Q: What does r²SCAN+rVV10 give for Ge replacing Ga at the 180° (213̄0) DW in wurtzite-phase GaN (IDB* with kinks 2.5 u.c. apart, migration step = shift of the existing kinks, q = +1, A_wall = 87 Å² per defect)?
A: The distance from Ge to its nearest bonded neighbor at the lowest-energy domain-wall site is 1.86 Å, the Bader partial charge of the germanium atom at its most favorable site at the domain wall is 2.10 e, the shortest bond length of Ge in the energetically favoured domain is 1.88 Å and the Bader charge on Ge in the energetically favored domain is 2.07 e.